First-principles data

At the DFT-r2SCAN level, Y₂AuAl₈ [P4/mmm] shows an absorption cross section per unit volume of a small sphere in water from 400 to 700 nm of 10 μm²/μm³ and an absorption cross section per unit volume of a small sphere in water from 700 to 1350 nm of 5.3 μm²/μm³.

According to r2SCAN+rVV10, Rb₂BaNp₂S₇ [I4/mmm] has a mean Bader atomic volume of rubidium of 29.5 Å³, a mean Bader atomic volume of barium of 28.0 Å³, a mean Bader atomic volume of neptunium of 17.7 Å³ and a mean Bader atomic volume of sulfur of 32.5 Å³.

At the r2SCAN with spin–orbit coupling level, Y₃FeAl₃Ge₂ [P6̄2m] shows a Fe orbital magnetic moment (spin quantization axis along c) of 0.056 Bohr magnetons and a μ_orb of Fe (spins ∥ a) of 0.040 Bohr magnetons.

According to r2SCAN+U, CoTa₂O₆ [P321] has a mean Bader charge on cobalt atoms of 1.44 e, a mean Bader charge on tantalum atoms of 3.05 e and a mean Bader charge on oxygen atoms of -1.26 e.